DFT results

According to r²SCAN, a (103)-oriented HfCuSiAs surface (P4/nmm, No. 129) has a surface energy per unit area of 1.48 J/m².